Within HSE, LaInGeSe4 (space group P21, monoclinic) is found to have a calculated E_g of 1.54 eV.